Calculated properties

AsGaO3 (001) surface (#2) by r²SCAN+rVV10 => ionization potential 6.54 eV
HgO4Si2 (0001) surface (#164) by r2SCAN => ionization potential 3.43 eV
Ca2LaMoO5N (P21), (100) surface by r2SCAN => ionization potential 5.62 eV
AgInLiO4Sc (001) surface (#11) by r2SCAN => ionization potential 3.78 eV
pyrochlore Ca2Nb2O7 (211) surface by r2SCAN => ionization potential 5.80 eV
GeO6Sn2 (10-2) surface (#14) by r²SCAN+rVV10 => ionization potential 8.33 eV
CuLiSe4Y2 (010) surface (#26) by r2SCAN => ionization potential 5.26 eV
CuGeO3 (001) surface (#59) by r²SCAN+U+rVV10 => ionization potential 7.18 eV
BiCsO2 (3-1-21) surface (#148) by r²SCAN+rVV10 => ionization potential 3.90 eV
wurtzite AsIn (10-10) surface (#186) by r²SCAN+rVV10 => ionization potential 5.10 eV [experiment: AsIn (F-43m): ionisation energy 5.3 eV (photoemission threshold)]
Cu2O7V2 (010) surface (#63) by r²SCAN+U+rVV10 => ionization potential 8.11 eV
Bi14Br16Pd (1-10) surface (#2) by r²SCAN+rVV10 => ionization potential 6.07 eV